DFT results

Formula; Space group; Theory; Result
Ti₃BO; Cmcm; PBEsol; formation energy per atom -1.50 eV/atom
BeCu₂O₄; Pnma; r²SCAN; "largest atom-resolved magnetic moment 0.98 μB; saturation magnetization 0.00 T; energy change from FM to the most stable non-FM ordering -66 meV per magnetic atom"